{"compound": "Zn4Pt3Pd2", "space_group": "P-3m1", "method": "r2SCAN", "DOS at EF [per eV per atom]": 0.24}